{"formula": "MgCuPd2", "sg": "P4/mmm", "xc": "HSE06", "remark": "without LO-TO splitting", "highest Γ-point phonon frequency [cm⁻¹]": 277}
{"formula": "K2CaSn2S4", "sg": "C2/m", "case": "+1.2% biaxial strain parallel to (100)", "xc": "PBEsol", "total energy per atom referenced to zero strain [meV atom⁻¹]": 0.815, "average of the two in-plane principal stresses (tension taken as positive) [GPa]": 0.359}
{"formula": "CsKMg2As2", "sg": "P4mm", "xc": "HSE06", "calculated energy band gap [eV]": 1.68}
{"formula": "BaZn4GeSi2", "sg": "P4/mmm", "xc": "PBEsol", "ρ(300 K) [μΩ cm]": 29.8}